Relaxed structures from a DFT study of an O vacancy near the interface of amorphous Al2O3 on monolayer WSe2

They can include metastable forms and reference structures, such as a clean host or a free molecule. Learned potentials proposed many of the starting structures, and made any amorphous part.

A reaction's end (Al64H10O99Se32W16), relaxed in r2SCAN+rVV10:
221
Lattice="13.1978 0 0 0 11.4296 0 0 0 19.3007" pbc="T T T"
Se 4.389 1.372 1.44
Se 7.703 1.379 1.428
Se 6.036 4.226 1.43
Se 4.397 7.06 1.413
Se 7.708 7.071 1.421
Se 11.004 7.084 1.447
Se 2.735 9.949 1.423
Se 6.045 9.942 1.404
Se 9.354 9.944 1.426
Se 12.654 9.959 1.436
Se 10.99 1.35 1.499
Se 1.117 1.355 1.494
Se 2.736 4.216 1.45
Se 9.341 4.238 1.478
Se 12.643 4.233 1.493
Se 1.095 7.082 1.454
W 2.763 0.407 3.125
W 6.045 0.419 3.086
W 9.333 0.412 3.117
W 12.65 0.409 3.142
W 1.106 3.27 3.145
W 4.394 3.276 3.113
W 7.685 3.291 3.101
W 10.985 3.269 3.139
W 2.762 6.122 3.106
W 6.05 6.131 3.094
W 9.35 6.14 3.119
W 12.639 6.137 3.131
W 1.1 8.999 3.104
W 4.389 8.973 3.062
W 7.691 8.98 3.076
W 11.014 8.982 3.094
Se 7.679 1.409 4.746
Se 6.015 9.922 4.715
Se 9.357 9.907 4.73
Se 1.109 1.356 4.803
Se 4.414 1.366 4.78
Se 10.976 1.361 4.802
Se 2.758 4.228 4.798
Se 6.041 4.238 4.777
Se 9.329 4.23 4.79
Se 12.64 4.226 4.809
Se 1.112 7.088 4.759
Se 4.409 7.088 4.755
Se 7.688 7.094 4.767
Se 10.994 7.095 4.793
Se 2.768 9.919 4.764
Se 12.647 9.928 4.787
H 7.971 10.751 6.42
H 7.387 11.177 6.626
H 1.274 7.52 7.054
H 1.552 11.189 7.227
H 9.384 6.155 7.478
O 12.102 0.558 7.8
H 7.15 8.044 7.888
O 6.769 8.951 7.86
O 1.316 10.496 7.858
O 1.304 2.047 7.976
O 9.326 5.337 7.976
O 1.185 7.569 8.024
O 9.493 10.344 7.966
O 6.739 5.958 8.213
O 4.055 7.275 8.165
Al 10.351 0.535 8.327
O 6.518 0.176 8.4
O 7.052 3.155 8.352
O 11.653 3.263 8.398
O 11.854 6.018 8.36
O 11.971 8.944 8.354
O 4.214 1.737 8.451
Al 12.861 2.089 8.509
Al 7.749 10.412 8.474
O 4.308 4.496 8.571
Al 5.09 8.706 8.573
O 4.071 10.124 8.641
Al 12.828 10.536 8.637
Al 5.343 3.079 8.759
Al 12.72 7.375 8.756
Al 10.818 4.704 8.873
Al 7.839 4.773 8.854
Al 5.217 6.089 8.954
Al 4.934 0.212 9.064
Al 2.53 1.843 9.122
Al 8.382 2.119 9.094
Al 2.554 7.179 9.083
Al 10.444 9.412 9.138
Al 2.279 10.143 9.404
O 9.252 3.611 9.575
O 11.23 10.936 9.786
O 2.148 5.678 9.865
O 5.722 7.829 9.921
O 9.67 8.12 9.951
O 2.613 0.318 10.079
O 0.571 9.964 10.06
Al 3.446 4.45 10.194
O 8.15 10.265 10.211
O 13.033 1.612 10.289
O 2.733 8.518 10.255
O 2.373 3.021 10.47
O 13.192 7.316 10.505
O 7.697 1.561 10.626
O 5.263 3.143 10.567
O 7.481 4.859 10.705
O 10.541 5.391 10.711
O 4.757 5.677 10.696
O 5.012 0.438 10.8
Al 11.843 0.594 11.233
Al 0.867 5.846 11.152
Al 8.428 8.793 11.23
Al 9.123 4.301 11.285
O 13.144 4.315 11.306
Al 10.605 7.126 11.34
Al 13.062 9.091 11.442
Al 8.45 0.116 11.499
Al 6.103 1.659 11.528
Al 0.789 2.65 11.548
Al 5.904 4.555 11.624
Al 5.633 7.514 11.601
Al 3.423 0.436 11.732
O 10.122 0.77 11.753
O 11.349 8.723 11.789
O 8.984 7.287 12.046
Al 2.862 8.481 12.054
O 6.79 8.756 12.117
O 10.327 3.326 12.2
Al 11.61 4.58 12.217
O 12.526 10.695 12.321
O 1.914 6.078 12.499
O 3.494 10.175 12.459
O 6.967 0.308 12.591
O 1.753 0.836 12.606
O 1.187 8.723 12.61
O 8.968 9.935 12.566
O 12.442 1.707 12.718
O 6.501 3.116 12.698
O 6.326 6.185 12.688
O 11.592 6.338 12.705
O 4.256 7.614 12.705
O 4.167 1.724 12.861
O 1.674 3.311 13.101
O 4.4 4.591 13.076
Al 10.727 9.867 13.149
O 8.635 4.948 13.174
Al 7.989 6.579 13.223
Al 10.47 1.784 13.293
Al 0.207 0.361 13.548
Al 2.516 4.965 13.735
Al 7.249 9.482 13.701
Al 2.622 1.801 13.945
O 8.623 2.058 13.854
O 12.1 4.144 13.87
Al 4.897 6.274 13.867
Al 5.076 3.03 13.95
Al 7.835 3.62 13.952
O 10.71 11.367 14.134
Al 7.397 0.854 14.188
Al 3.839 10.213 14.19
Al 11.712 6.935 14.341
Al 0.365 3.409 14.411
O 7.781 7.861 14.424
O 10.871 8.549 14.445
Al 1.069 8.837 14.351
O 5.474 9.797 14.683
O 0.386 10.411 14.784
O 3.222 0.293 14.924
O 0.842 1.726 14.912
O 6.433 4.171 14.906
O 3.451 6.034 14.877
O 2.767 8.948 14.912
O 7.815 10.727 14.854
O 6.027 1.654 14.979
O 10.872 2.187 15.046
O 3.547 3.041 15.003
O 0.113 7.508 15.014
O 1.294 4.775 15.065
Al 11.101 3.931 15.366
O 10.994 5.816 15.516
O 5.733 6.787 15.526
Al 10.546 0.52 15.811
O 9.289 4.059 15.946
Al 7.456 7.488 16.169
Al 10.463 8.808 16.188
O 12.691 3.489 16.276
Al 4.268 6.279 16.397
O 8.857 1.065 16.476
Al 5.664 10.008 16.466
O 12.154 0.404 16.619
Al 6.502 4.573 16.609
O 9.303 7.572 16.593
O 9.827 10.341 16.609
Al 0.095 10.448 16.615
Al 8.137 10.781 16.609
Al 3.115 0.372 16.695
Al 0.207 1.74 16.716
Al 0.778 4.685 16.74
Al 9.556 5.803 16.717
Al 2.919 8.82 16.729
Al 5.975 1.628 16.753
Al 3.504 3.33 16.756
Al 0.085 7.677 16.84
O 7.075 9.074 16.888
Al 8.854 2.7 17.04
O 4.723 4.646 17.047
O 7.666 5.834 16.958
O 12.049 8.937 16.958
O 3.969 10.238 17.029
O 6.491 0.016 17.143
O 1.415 0.368 17.142
O 1.239 9.041 17.088
O 4.225 1.728 17.209
O 7.044 2.974 17.296
O 1.894 3.462 17.372
O 3.604 7.442 17.418
O 0.264 6.127 17.524
O 10.151 2.774 18.208
O 10.455 5.373 18.173
H 11.375 5.672 18.163
H 11.688 2.275 18.339
O 12.69 2.103 18.428
H 10.357 3.737 18.356
H 13.051 2.873 18.895

A reaction's end (Al64H10O99Se32W16), relaxed in r2SCAN+rVV10:
221
Lattice="13.1978 0 0 0 11.4296 0 0 0 19.3007" pbc="T T T"
Se 4.168 1.12 1.538
Se 7.487 1.127 1.539
Se 5.827 3.966 1.547
Se 4.178 6.81 1.517
Se 7.49 6.821 1.533
Se 2.519 9.693 1.527
Se 5.829 9.69 1.511
Se 9.136 9.696 1.545
Se 0.893 1.105 1.591
Se 10.776 1.118 1.588
Se 2.517 3.966 1.551
Se 9.117 3.988 1.585
Se 12.414 4.002 1.61
Se 0.867 6.832 1.562
Se 10.776 6.853 1.582
Se 12.42 9.702 1.554
W 2.543 0.155 3.222
W 5.825 0.167 3.189
W 9.113 0.163 3.226
W 12.432 0.161 3.241
W 0.885 3.024 3.246
W 4.171 3.022 3.217
W 7.47 3.021 3.228
W 10.763 3.029 3.249
W 2.54 5.871 3.207
W 5.83 5.878 3.202
W 9.124 5.89 3.236
W 0.879 8.749 3.211
W 4.178 8.723 3.171
W 7.472 8.733 3.189
W 10.778 8.75 3.234
W 12.416 5.897 3.252
Se 5.81 9.686 4.836
Se 0.892 1.11 4.896
Se 4.19 1.113 4.88
Se 7.453 1.109 4.882
Se 10.764 1.111 4.896
Se 2.537 3.979 4.901
Se 5.818 3.981 4.885
Se 9.106 3.979 4.905
Se 12.425 3.98 4.917
Se 0.897 6.839 4.865
Se 4.187 6.832 4.857
Se 7.461 6.846 4.878
Se 10.766 6.852 4.915
Se 2.555 9.666 4.862
Se 9.099 9.679 4.875
Se 12.435 9.691 4.9
H 1.277 7.522 7.044
H 1.618 11.222 7.133
H 9.085 1.882 7.37
H 9.498 6.198 7.391
O 12.216 0.585 7.79
H 7.29 8.28 7.846
O 6.89 9.176 7.829
O 1.411 10.582 7.825
O 9.399 5.398 7.913
O 9.598 10.725 7.909
Al 10.481 1.116 7.972
O 1.372 2.239 7.956
O 1.199 7.602 8.012
O 4.13 7.435 8.107
O 6.805 6.087 8.163
O 6.778 0.468 8.32
O 11.444 2.981 8.259
O 7.046 3.323 8.326
O 12.018 5.851 8.318
O 12.005 8.964 8.258
O 4.302 1.882 8.396
Al 7.899 10.597 8.446
Al 12.949 2.104 8.501
Al 5.187 8.851 8.522
O 4.33 4.677 8.554
O 4.245 10.316 8.565
Al 12.912 10.537 8.636
Al 5.356 3.269 8.736
Al 12.698 7.355 8.698
Al 10.828 4.642 8.811
Al 7.891 4.899 8.816
Al 5.288 6.247 8.913
Al 5.136 0.396 8.96
Al 8.304 2.21 9.025
Al 2.622 7.298 9.029
Al 10.528 9.662 9.044
Al 2.614 1.979 9.088
Al 2.404 10.269 9.346
H 9.726 1.247 9.424
O 9.269 3.683 9.51
O 5.834 7.957 9.846
O 2.216 5.825 9.866
O 9.81 8.329 9.894
O 11.527 10.857 9.882
O 2.671 0.449 10.03
O 0.735 9.955 9.999
Al 3.517 4.598 10.215
O 2.899 8.646 10.176
O 8.232 10.4 10.177
O 13.106 1.727 10.267
O 2.448 3.147 10.445
O 5.272 3.312 10.546
O 13.104 7.345 10.471
O 7.712 1.703 10.612
O 10.607 5.455 10.644
O 5.101 0.569 10.704
O 7.55 4.975 10.664
O 4.852 5.848 10.669
Al 0.894 5.937 11.123
Al 11.933 0.637 11.196
Al 9.187 4.389 11.238
Al 8.528 8.899 11.166
O -0.001 4.384 11.269
Al 10.737 7.226 11.288
Al 13.116 9.231 11.406
Al 8.521 0.259 11.456
Al 6.13 1.775 11.537
Al 0.871 2.739 11.531
Al 5.707 7.595 11.527
Al 5.979 4.683 11.6
Al 3.51 0.554 11.661
O 10.212 0.821 11.752
O 9.07 7.364 11.935
O 11.446 8.799 11.889
Al 2.964 8.634 11.976
O 10.388 3.395 12.149
O 6.875 8.829 12.054
Al 11.669 4.644 12.194
O 12.71 10.81 12.277
O 3.592 10.303 12.399
O 1.941 6.124 12.476
O 1.284 8.788 12.531
O 9.016 10.005 12.55
O 7.036 0.407 12.558
O 1.861 0.957 12.559
O 4.325 7.726 12.639
O 12.528 1.798 12.701
O 6.582 3.235 12.658
O 6.403 6.287 12.652
O 11.623 6.386 12.691
O 4.296 1.824 12.797
O 4.476 4.702 13.037
O 1.758 3.398 13.079
O 8.716 5.042 13.129
Al 8.081 6.682 13.144
Al 10.742 9.899 13.181
Al 10.566 1.855 13.26
Al 0.316 0.449 13.512
Al 7.355 9.566 13.635
Al 2.577 5.054 13.713
O 8.705 2.143 13.816
Al 4.958 6.4 13.815
Al 2.725 1.9 13.901
Al 5.175 3.148 13.925
Al 7.924 3.709 13.909
O 12.167 4.21 13.853
Al 3.925 10.31 14.137
O 10.799 11.412 14.119
Al 7.481 0.936 14.159
Al 11.764 7 14.321
Al 1.151 8.902 14.277
Al 0.44 3.476 14.383
O 7.887 7.942 14.371
O 10.9 8.594 14.468
O 5.555 9.883 14.628
O 0.485 10.48 14.741
O 3.519 6.135 14.837
O 2.85 9.038 14.848
O 7.897 10.805 14.815
O 3.315 0.392 14.873
O 6.109 1.739 14.944
O 0.932 1.801 14.885
O 6.523 4.244 14.877
O 10.953 2.248 15.021
O 3.642 3.132 14.962
O 1.368 4.84 15.05
O 0.18 7.587 14.959
Al 11.18 3.994 15.357
O 11.076 5.879 15.524
O 5.809 6.888 15.46
Al 10.626 0.579 15.786
O 9.375 4.117 15.943
Al 7.535 7.56 16.113
Al 10.533 8.867 16.207
O 12.769 3.547 16.27
Al 4.36 6.366 16.349
O 8.932 1.132 16.439
Al 5.741 10.079 16.409
Al 3.195 0.454 16.647
O 12.237 0.461 16.585
Al 6.586 4.629 16.581
O 9.371 7.633 16.601
O 9.899 10.408 16.606
Al 0.185 10.509 16.564
Al 8.21 10.846 16.571
Al 6.054 1.696 16.717
Al 0.279 1.799 16.691
Al 3.588 3.412 16.72
Al 0.857 4.75 16.723
Al 9.622 5.863 16.711
Al 3.005 8.897 16.665
Al 0.172 7.744 16.788
O 7.152 9.146 16.835
O 7.728 5.906 16.912
O 12.136 9.002 16.938
Al 8.935 2.756 17.029
O 4.807 4.73 17.003
O 1.328 9.106 17.036
O 4.047 10.32 16.972
O 6.565 0.083 17.104
O 1.499 0.438 17.105
O 4.305 1.808 17.173
O 7.122 3.037 17.278
O 1.987 3.541 17.354
O 3.713 7.538 17.372
O 0.36 6.204 17.492
O 10.21 2.802 18.227
O 10.46 5.408 18.198
H 11.371 5.726 18.239
O 12.76 2.127 18.424
H 11.758 2.305 18.35
H 10.4 3.764 18.397
H 13.126 2.879 18.914

A reaction's end (Al64H8O99Se32W16), relaxed in r2SCAN+rVV10:
219
Lattice="13.1978 0 0 0 11.4296 0 0 0 19.3007" pbc="T T T"
Se 7.347 1.068 1.546
Se 4.039 6.75 1.529
Se 7.351 6.759 1.54
Se 2.382 9.632 1.54
Se 5.689 9.633 1.521
Se 8.999 9.633 1.547
Se 0.757 1.041 1.604
Se 4.032 1.058 1.552
Se 10.645 1.061 1.584
Se 2.38 3.905 1.562
Se 5.688 3.905 1.555
Se 8.984 3.928 1.587
Se 12.279 3.943 1.619
Se 0.729 6.772 1.575
Se 10.64 6.792 1.593
Se 12.285 9.641 1.565
W 2.407 0.093 3.236
W 5.691 0.108 3.204
W 8.981 0.105 3.223
W 12.29 0.103 3.249
W 4.035 2.96 3.228
W 7.336 2.962 3.232
W 2.401 5.81 3.218
W 5.692 5.817 3.211
W 8.987 5.829 3.243
W 0.743 8.687 3.224
W 4.041 8.663 3.183
W 7.333 8.673 3.193
W 10.64 8.689 3.24
W 0.748 2.964 3.256
W 10.628 2.965 3.253
W 12.279 5.836 3.264
Se 5.676 9.624 4.849
Se 0.752 1.05 4.903
Se 4.055 1.052 4.893
Se 7.329 1.053 4.89
Se 10.619 1.052 4.905
Se 2.399 3.918 4.911
Se 5.685 3.919 4.893
Se 8.973 3.916 4.913
Se 12.285 3.917 4.926
Se 0.759 6.776 4.883
Se 4.049 6.77 4.867
Se 7.325 6.787 4.883
Se 10.627 6.793 4.922
Se 2.418 9.604 4.876
Se 8.959 9.622 4.871
Se 12.295 9.632 4.908
H 1.347 7.571 7.029
H 1.607 11.363 7.224
H 9.497 6.24 7.427
O 12.196 0.66 7.749
H 7.259 8.117 7.845
O 6.886 9.027 7.798
O 1.395 10.625 7.815
O 1.405 2.136 7.924
O 9.43 5.428 7.934
O 9.557 10.458 7.872
O 1.28 7.686 7.994
O 4.152 7.379 8.115
O 6.628 0.234 8.222
Al 10.433 0.65 8.229
O 6.841 6.055 8.178
O 7.149 3.257 8.305
O 11.962 6.111 8.309
O 12.053 9.039 8.306
O 4.323 1.843 8.387
O 11.755 3.357 8.366
Al 7.841 10.484 8.421
Al 12.962 2.18 8.467
O 4.401 4.609 8.524
Al 5.19 8.812 8.504
O 4.169 10.231 8.571
Al 12.909 10.633 8.597
Al 5.439 3.195 8.7
Al 12.81 7.476 8.72
Al 10.923 4.801 8.834
Al 7.942 4.87 8.815
Al 5.314 6.197 8.906
Al 5.068 0.311 8.955
Al 8.486 2.219 9.031
Al 2.654 7.283 9.041
Al 2.639 1.942 9.069
Al 10.516 9.521 9.059
Al 2.37 10.249 9.345
O 9.351 3.705 9.534
O 11.305 11.032 9.72
O 2.254 5.782 9.827
O 5.819 7.945 9.864
O 9.769 8.229 9.899
O 2.701 0.42 10.027
O 0.66 10.047 10.007
O 13.131 1.696 10.24
Al 3.552 4.549 10.157
O 2.835 8.63 10.2
O 8.235 10.355 10.153
O 2.471 3.119 10.417
O 7.78 1.639 10.546
O 5.348 3.256 10.513
O 0.081 7.403 10.468
O 5.121 0.537 10.7
O 7.583 4.954 10.664
O 10.644 5.486 10.662
O 4.867 5.79 10.651
Al 0.964 5.933 11.109
Al 11.93 0.683 11.179
Al 9.228 4.398 11.24
Al 8.521 8.881 11.176
O 0.042 4.4 11.262
Al 10.705 7.218 11.297
Al 8.543 0.208 11.44
Al 13.158 9.183 11.397
Al 6.194 1.752 11.466
Al 0.888 2.734 11.5
Al 5.725 7.596 11.54
Al 6.005 4.653 11.579
Al 3.533 0.53 11.661
O 10.211 0.868 11.7
O 11.448 8.806 11.759
O 9.075 7.372 11.986
Al 2.972 8.602 11.996
O 6.884 8.839 12.068
O 10.425 3.419 12.158
Al 11.713 4.665 12.184
O 12.625 10.789 12.262
O 3.613 10.279 12.403
O 7.061 0.407 12.529
O 1.998 6.146 12.464
O 9.062 10.024 12.507
O 1.855 0.922 12.552
O 6.602 3.205 12.638
O 6.422 6.276 12.641
O 4.347 7.706 12.646
O 1.296 8.816 12.555
O 12.537 1.796 12.669
O 11.674 6.419 12.671
O 4.277 1.808 12.795
O 4.5 4.679 13.023
O 1.772 3.389 13.055
O 8.734 5.038 13.136
Al 10.815 9.942 13.109
Al 10.568 1.87 13.246
Al 8.086 6.668 13.172
Al 0.306 0.446 13.493
Al 2.61 5.042 13.696
Al 7.343 9.56 13.654
O 8.722 2.144 13.805
O 12.199 4.229 13.84
Al 4.986 6.37 13.812
Al 2.723 1.882 13.89
Al 5.178 3.116 13.897
Al 7.928 3.701 13.891
O 10.803 0.018 14.082
Al 7.493 0.939 14.13
Al 3.942 10.307 14.139
Al 11.804 7.01 14.307
Al 1.171 8.915 14.298
Al 0.464 3.482 14.369
O 7.89 7.948 14.376
O 10.959 8.624 14.406
O 5.574 9.881 14.633
O 0.483 10.488 14.727
O 3.547 6.118 14.829
O 7.915 10.813 14.795
O 3.324 0.383 14.874
O 6.124 1.734 14.925
O 0.936 1.802 14.866
O 3.65 3.123 14.947
O 6.535 4.244 14.856
O 2.871 9.036 14.855
O 10.974 2.266 14.999
O 1.395 4.843 15.029
O 0.211 7.587 14.96
Al 11.203 4.008 15.34
O 11.1 5.895 15.501
O 5.832 6.876 15.461
Al 10.643 0.597 15.761
O 9.407 4.128 15.941
Al 7.557 7.566 16.118
Al 10.558 8.881 16.151
O 12.79 3.559 16.252
Al 4.376 6.364 16.344
O 8.958 1.144 16.431
Al 5.76 10.085 16.418
Al 3.211 0.458 16.646
O 12.249 0.475 16.567
Al 6.605 4.641 16.56
O 9.401 7.644 16.561
O 9.922 10.417 16.558
Al 0.194 10.523 16.557
Al 8.234 10.86 16.552
Al 6.075 1.705 16.701
Al 0.295 1.813 16.681
Al 3.607 3.412 16.703
Al 0.881 4.757 16.705
Al 9.651 5.873 16.696
Al 3.023 8.902 16.673
Al 0.188 7.751 16.786
O 7.175 9.154 16.832
O 7.756 5.912 16.902
O 12.15 9.011 16.91
Al 8.958 2.769 17.025
O 4.826 4.728 16.992
O 1.341 9.118 17.026
O 4.065 10.324 16.977
O 6.589 0.093 17.09
O 1.51 0.445 17.094
O 4.326 1.81 17.161
O 7.143 3.047 17.256
O 2.003 3.538 17.331
O 3.73 7.537 17.366
O 0.387 6.209 17.479
O 10.227 2.815 18.229
O 10.487 5.422 18.182
H 11.396 5.744 18.24
H 11.769 2.323 18.344
O 12.773 2.142 18.409
H 10.415 3.776 18.399
H 13.145 2.876 18.918

A reaction's end (Al64H10O99Se32W16), relaxed in HSE06+D3(BJ):
221
Lattice="13.1978 0 0 0 11.4296 0 0 0 19.3007" pbc="T T T"
Se 3.527 6.626 1.545
Se 6.835 6.639 1.543
Se 5.184 9.5 1.548
Se 0.254 0.89 1.623
Se 3.527 0.917 1.571
Se 6.839 0.925 1.552
Se 10.15 0.931 1.585
Se 1.877 3.774 1.575
Se 5.176 3.776 1.553
Se 8.492 3.791 1.567
Se 11.789 3.801 1.624
Se 0.222 6.64 1.576
Se 10.136 6.666 1.589
Se 1.882 9.496 1.571
Se 8.496 9.506 1.558
Se 11.784 9.507 1.577
W 0.248 2.823 3.248
W 3.534 2.826 3.222
W 6.83 2.831 3.202
W 10.131 2.837 3.237
W 1.884 5.684 3.216
W 5.184 5.686 3.201
W 8.478 5.703 3.213
W 11.78 5.706 3.247
W 0.233 8.541 3.225
W 3.542 8.527 3.2
W 6.834 8.546 3.197
W 10.136 8.561 3.233
W 1.905 11.387 3.248
W 5.189 11.403 3.212
W 8.484 11.409 3.217
W 11.789 11.396 3.249
Se 0.252 0.917 4.891
Se 3.556 0.926 4.884
Se 6.833 0.935 4.864
Se 10.127 0.925 4.882
Se 1.897 3.788 4.888
Se 5.189 3.784 4.863
Se 8.454 3.799 4.854
Se 11.79 3.791 4.887
Se 0.243 6.637 4.882
Se 3.54 6.628 4.857
Se 6.823 6.649 4.856
Se 10.117 6.658 4.882
Se 1.905 9.459 4.867
Se 5.185 9.489 4.853
Se 8.468 9.502 4.858
Se 11.788 9.494 4.892
H 9.761 2.955 6.752
H 10.416 3.063 7.104
H 1.536 8.082 7.091
H 1.703 0.068 7.354
H 9.617 6.239 7.452
O 12.271 0.712 7.818
O 6.998 9.051 7.836
O 1.512 10.687 7.849
O 1.522 2.089 7.946
H 7.37 8.147 7.865
O 9.684 10.444 7.897
O 9.562 5.458 8.001
O 1.427 7.756 7.993
O 4.29 7.394 8.12
O 6.973 6.052 8.218
O 6.755 0.237 8.268
Al 10.528 0.628 8.335
O 7.298 3.256 8.345
O 12.066 6.199 8.341
O 12.209 9.091 8.313
O 4.46 1.855 8.406
O 11.966 3.466 8.44
Al 13.086 2.212 8.511
O 4.537 4.609 8.529
Al 5.308 8.829 8.529
Al 7.973 10.499 8.462
O 4.291 10.248 8.6
Al 13.031 10.688 8.648
Al 5.583 3.202 8.732
Al 12.962 7.532 8.726
Al 8.076 4.873 8.854
Al 11.072 4.875 8.888
Al 5.445 6.207 8.93
Al 5.194 0.324 8.986
Al 2.792 7.323 9.039
Al 2.775 1.959 9.08
Al 8.631 2.231 9.1
Al 10.663 9.52 9.07
Al 2.496 10.282 9.375
O 9.496 3.722 9.58
O 2.361 5.819 9.794
O 11.433 11.027 9.768
O 5.921 7.949 9.887
O 9.934 8.249 9.938
O 2.846 0.449 10.049
O 0.793 10.09 10.044
Al 3.652 4.588 10.128
O 2.968 8.658 10.214
O 8.397 10.375 10.184
O 0.063 1.717 10.271
O 2.592 3.156 10.403
O 5.503 3.247 10.53
O 0.229 7.44 10.475
O 7.916 1.654 10.599
O 5.258 0.545 10.729
O 7.717 4.964 10.691
O 10.786 5.516 10.7
O 4.97 5.774 10.652
Al 1.104 5.966 11.11
Al 12.07 0.711 11.219
Al 8.703 8.916 11.21
O 0.186 4.435 11.282
Al 9.365 4.431 11.272
Al 10.863 7.25 11.329
Al 0.104 9.212 11.422
Al 8.692 0.233 11.47
Al 6.327 1.765 11.488
Al 1.024 2.765 11.517
Al 6.122 4.663 11.579
Al 5.883 7.66 11.567
Al 3.674 0.555 11.679
O 10.357 0.904 11.729
O 11.604 8.834 11.797
O 9.235 7.403 12.015
Al 3.113 8.625 12.008
O 7.055 8.879 12.072
O 10.565 3.458 12.192
Al 11.857 4.698 12.202
O 12.763 10.819 12.296
O 2.173 6.168 12.436
O 3.745 10.307 12.414
O 9.226 10.061 12.534
O 7.206 0.411 12.557
O 1.998 0.961 12.559
O 6.737 3.219 12.649
O 6.559 6.317 12.628
O 1.441 8.842 12.569
O 12.685 1.829 12.684
O 11.836 6.451 12.688
O 4.498 7.745 12.65
O 4.421 1.833 12.802
O 4.658 4.704 13.032
O 1.925 3.421 13.054
O 8.858 5.071 13.138
Al 10.98 9.99 13.131
Al 8.217 6.703 13.174
Al 10.711 1.91 13.27
Al 0.457 0.492 13.507
Al 2.769 5.075 13.684
Al 7.501 9.614 13.656
O 8.864 2.178 13.82
O 12.35 4.256 13.846
Al 5.138 6.393 13.806
Al 2.872 1.92 13.889
Al 5.325 3.143 13.904
Al 8.057 3.726 13.874
O 10.956 0.064 14.102
Al 7.638 0.975 14.143
Al 4.09 10.349 14.141
Al 11.956 7.063 14.314
Al 1.323 8.969 14.308
Al 0.62 3.524 14.371
O 8.031 7.99 14.371
O 11.119 8.675 14.423
O 5.726 9.934 14.623
O 0.64 10.541 14.733
O 6.686 4.274 14.85
O 3.702 6.15 14.82
O 3.023 9.08 14.85
O 8.066 10.855 14.81
O 3.47 0.424 14.87
O 1.088 1.844 14.864
O 6.272 1.771 14.931
O 3.8 3.155 14.945
O 11.122 2.308 15.018
O 1.55 4.89 15.006
O 0.361 7.644 14.959
Al 11.361 4.053 15.344
O 5.991 6.896 15.444
O 11.257 5.939 15.494
Al 10.795 0.641 15.777
O 9.58 4.176 15.956
Al 7.715 7.611 16.11
O 12.965 3.606 16.234
Al 10.718 8.93 16.162
Al 4.537 6.403 16.329
Al 5.921 10.139 16.401
O 9.119 1.187 16.451
Al 6.767 4.689 16.543
Al 3.367 0.508 16.638
O 12.406 0.523 16.58
O 9.559 7.69 16.553
O 10.076 10.461 16.574
Al 0.355 10.575 16.557
Al 8.391 10.907 16.559
Al 6.234 1.751 16.703
Al 0.444 1.859 16.668
Al 3.776 3.459 16.696
Al 1.054 4.812 16.685
Al 9.814 5.92 16.69
Al 3.186 8.949 16.661
Al 0.349 7.806 16.779
O 7.322 9.196 16.824
O 7.918 5.959 16.885
O 12.314 9.064 16.916
Al 9.118 2.818 17.027
O 4.992 4.773 16.98
O 1.504 9.17 17.012
O 4.224 10.374 16.96
O 6.748 0.138 17.09
O 1.667 0.504 17.09
O 4.484 1.855 17.158
O 7.3 3.095 17.244
O 2.186 3.624 17.326
O 3.899 7.586 17.339
O 0.565 6.264 17.455
O 10.655 5.487 18.172
H 11.562 5.799 18.228
O 10.359 2.878 18.252
O 12.954 2.25 18.395
H 11.961 2.436 18.366
H 10.541 3.835 18.412
H 0.179 2.936 18.923
